When orthorhombic VCsOF3 in Pbam, #55 is calculated with r²SCAN+U, the magnetic moment is 0.0 μB per atom.
When EuAu2In4 in Pnma is calculated with r²SCAN, the magnetic moment is 0.0 μB per atom.
We ran r²SCAN on EuHg in Pm-3m and found that its magnetic moment is 0.0 μB per atom.
When monoclinic V5TlS8 in Cm, #8 is calculated with r²SCAN, the magnetic moment is 0.1 μB per atom.
We ran r²SCAN+rVV10 on rhombohedral Pu3ThK4S8 in R-3m, #166 and found that its magnetic moment is 1.0 μB per atom.
When tetragonal PaOTe in P4/nmm, #129 is calculated with r²SCAN+rVV10, the magnetic moment is 0.3 μB per atom.
When monoclinic PuAcN2I in P2_1/m, #11 is calculated with r²SCAN+rVV10, the magnetic moment is 0.0 μB per atom.
We ran r²SCAN+U on rhombohedral SrCrSnP3O12 in R-3, #148 and found that its magnetic moment is 0.0 μB per atom.
We ran r²SCAN+rVV10 on monoclinic PbO2 in P2_1/m, #11 and found that its magnetic moment is 0.0 μB per atom.
When Ag5Mn2Cl12 in C2/m is calculated with r²SCAN+U, the magnetic moment is 0.4 μB per atom.
When orthorhombic IrNiCrW in Pmmm, #47 is calculated with r²SCAN, the magnetic moment is 0.3 μB per atom.
When GdNi12B6 in R-3m is calculated with r²SCAN, the magnetic moment is 0.0 μB per atom.
When monoclinic CoBa3C4 in C2/m, #12 is calculated with r²SCAN, the magnetic moment is 0.0 μB per atom.
We ran r²SCAN+U+rVV10 on monoclinic VTlCs2I6 in C2/m, #12 and found that its magnetic moment is 0.0 μB per atom.
When trigonal MnLi2N2 in P-3m1, #164 is calculated with r²SCAN, the magnetic moment is 0.0 μB per atom.
When orthorhombic Ni5Ge in Cmmm, #65 is calculated with r²SCAN, the magnetic moment is 0.4 μB per atom.
We ran r²SCAN+U on Eu3Ti2O5 in Immm and found that its magnetic moment is 2.2 μB per atom.
We ran r²SCAN on tetragonal MnFeAs in P4/nmm and found that its magnetic moment is 0.9 μB per atom.
When monoclinic NiMn3P4O16 in Pm, #6 is calculated with r²SCAN+U, the magnetic moment is 0.5 μB per atom.
When monoclinic U2PaRb3S6 in C2/m, #12 is calculated with r²SCAN+rVV10, the magnetic moment is 0.0 μB per atom.
We ran r²SCAN+U+rVV10 on tetragonal W2K4OCl10 in I4/mmm, #139 and found that its magnetic moment is 0.0 μB per atom.
We ran r²SCAN+U on monoclinic CrCsAs2O7 in P2_1/c, #14 and found that its magnetic moment is 0.0 μB per atom.
When Ti4Mn2Si5 in Ibam is calculated with r²SCAN, the magnetic moment is 0.0 μB per atom.
We ran r²SCAN on Co5RhGa6 in Cmmm and found that its magnetic moment is 0.0 μB per atom.